Simulation summary

monoclinic BaTeO$_3$ (barium tellurite) (P2$_1$/m) by r²SCAN -> mean distance between the tellurium site and the 3 closest atoms 1.870 angstrom
orthorhombic PbSn$_3$Si$_2$ (Imm2), +3.6% biaxial strain in the (100) plane, other dimensions held by GGA-PBEsol (remark: without LO-TO splitting) -> highest Γ-point phonon frequency 295 cm-1
rhombohedral IrKSe$_2$ (R3m) by GGA-PBEsol -> Debye temperature (elastic) 249.3 K
hexagonal Sc$_2$TeS (P6$_3$/mmc) by HSE -> C$_{33}$ 164.5 GPa, C$_{44}$ 74.33 GPa, VRH Poisson's ratio 0.255, speed of sound (longitudinal, polycrystalline) 5.633 km/s, S-wave velocity of the polycrystalline material 3.232 km/s, Debye temperature (elastic) 389.1 K
tetragonal CdZn$_2$Sc$_3$ (P4/mmm) by GGA-PBEsol -> lowest zone-centre optic mode frequency (negative when imaginary) 91.38 cm-1, phonon resistivity ρ$_{ph}$ perpendicular to c at room temperature 32.07 micro-ohm cm, phonon-limited resistivity along the c axis at room temperature 33.05 micro-ohm cm, EPC constant λ 0.306, average distance an electron travels between collisions at room temperature 4.104 nm
triclinic TiHf$_2$Se$_4$S$_2$ (P$\bar{1}$) by HSE06+D3(BJ) -> theoretical band gap 0.59 eV
Cs3As2Cl9 (P-3m1) by r²SCAN -> theoretical band gap 2.77 eV
alpha-selenium dioxide, +2.25% shear strain between [110] and [001] by evGW0@PBEsol -> theoretical band gap 5.64 eV
tetragonal InPdTiMg (P4mm) by HSE -> lowest zone-centre optic mode frequency (negative when imaginary) 84.63 cm-1
tetragonal ZrOTe (P4/nmm) by r²SCAN -> D$_{calc}$ 6.289 g/cc, mean nearest-neighbour distance 2.484 angstrom, length of lattice vector a 3.658 angstrom, cell parameter along the c axis 9.268 angstrom, mean distance between the tellurium site and the 13 closest atoms 3.432 angstrom
tetragonal GaCdZnNaO$_4$ (I$\bar{4}$) by HSE -> highest zone-center phonon frequency of the computed cell 658.4 cm-1, ΔE$_{mix}$ vs. I$\bar{4}$2m NaCd$_2$GaO$_4$ and I$\bar{4}$2m NaZn$_2$GaO$_4$ -5.315 meV atom⁻¹
Zr3TiBi2Sb2 (P3m1) by r²SCAN -> D$_{calc}$ 8.179 g/cc, mean nearest-neighbour distance 2.867 angstrom, length of lattice vector a 4.126 angstrom, cell parameter along the c axis 13.54 angstrom, mean distance between the antimony site and the 6 closest atoms 2.838 angstrom
orthorhombic SnIn$_3$AgAu (Pmm2) by GAM -> ΔH$_f$ 0.07 eV atom⁻¹
monoclinic Lu$_2$Ac$_2$Te$_5$S (Cm), -1.6% biaxial strain in the (010) plane by GGA-PBEsol (remark: without LO-TO splitting) -> highest Γ-point phonon frequency 215 cm-1
rhombohedral ZrYP$_2$ (R$\bar{3}$m) by GGA-PBEsol -> Debye temperature (elastic) 464.4 K
orthorhombic Rh$_6$AlHf$_2$Sc$_3$ (Immm) by GGA-PBEsol -> electronic density of states near the Fermi level (within about 0.4 eV) 0.585 states/eV per atom, highest zone-center phonon frequency of the computed cell 289.0 cm-1
rhombohedral BiSr$_2$SbO$_6$ (R$\bar{3}$), at 2 GPa by GW (G0W0 from HSE06) -> theoretical E$_g$ (direct) 4.797 eV
anti-Ruddlesden–Popper Ca$_4$As$_2$O by PBEsol on HSE06 bands+SOC -> electron mobility (directional average, 300 K) 94.87 cm² V⁻¹ s⁻¹, μ$_e$ in the basal plane at room temperature 119.5 cm² V⁻¹ s⁻¹, electron mobility μ$_e$ in the c direction at room temperature 45.65 cm² V⁻¹ s⁻¹, orientation-averaged mobility of holes at room temperature 41.81 cm² V⁻¹ s⁻¹, in-plane (ab) hole mobility at room temperature 36.88 cm² V⁻¹ s⁻¹, hole mobility along the c axis at room temperature 51.67 cm² V⁻¹ s⁻¹
HfTiRuPtSb₂ (Cc), [010] axis strained uniaxially by +2.4% by r²SCAN+rVV10 -> V/N 20.2 A^3/atom
tetragonal AlCd$_2$LiO$_4$ (I$\bar{4}$2m) by MACE-MPA-0 (machine-learned potential) -> polycrystalline shear modulus in the Voigt-Reuss-Hill approximation 31.55 GPa, Hill Young's modulus E$_H$ 83.79 GPa, C$_{11}$ 101.2 GPa, C$_{12}$ 58.59 GPa, C$_{13}$ 75.32 GPa, C$_{33}$ 124.5 GPa
tetragonal GaTi$_4$Si (I422) by r²SCAN (remark: without LO-TO splitting) -> highest Γ-point phonon frequency 397 cm-1
cubic PdSrF$_6$ (Fm$\bar{3}$m) by HSE -> lowest zone-centre optic mode frequency (negative when imaginary) -39.38 cm-1
Heusler GaCo$_2$Ti, +3% biaxial strain in the (001) plane by r²SCAN-L -> electronic density of states near the Fermi level (within about 0.2 eV) 0.394 states/eV per atom, mean Fermi speed 2.920 10⁵ m/s, spin polarisation in the vicinity of the Fermi level 91.73 %, maximum site-projected spin moment 0.668 μ_B, energy relative to the unstrained structure 11.91 meV atom⁻¹, average in-plane normal stress (+ tensile, − compressive) 6.399 GPa
seifertite (silica) by DD-RSH-CAM -> theoretical band gap 9.93 eV; vs observed: SiO2 (amorphous, fused silica): band gap 9.0 eV (298 K)
GaBiS2 (P2/c) by PET-OMat-S (machine-learned potential) -> K$_0$ 65 GPa
Sc4ZrO4 (I4/m), on the lattice of Sc4ZrN4 by LAK -> electronic density of states near the Fermi level (within about 0.2 eV) 0.495 states/eV per atom
hexagonal V$_2$NAs (P6$_3$/mmc) by LDA -> theoretical band gap 0.00 eV
tetragonal Mg$_2$BaAs$_2$ (I4/mmm) by r²SCAN -> lowest zone-centre optic mode frequency (negative when imaginary) 51.09 cm-1, isotropic average of the lattice thermal conductivity tensor at room temperature 3.259 W/(m K), lattice thermal conductivity perpendicular to the c axis at room temperature 4.046 W/(m K), c-axis component of the lattice thermal conductivity tensor at room temperature 1.684 W/(m K), isotropic average of the lattice thermal conductivity tensor at room temperature in the absence of isotopic disorder 3.420 W/(m K)
GaAl2B2N5 (Imm2) by r²SCAN -> V/N 8.6 A^3/atom
rhombohedral HfNa$_2$I$_6$ (R$\bar{3}$) by r²SCAN+D3(BJ) -> lowest zone-centre optic mode frequency (negative when imaginary) 29.30 cm-1
tetragonal Na$_2$FrAsS$_4$ (I$\bar{4}$2m) by PET-MAD-S 1.6 (machine-learned potential) -> ΔH$_f$ -0.95 eV atom⁻¹
tetragonal Sn$_2$NiSrGe (I4mm) by r²SCAN -> (ρλ)_c 22.86 10⁻¹⁶ Ω m²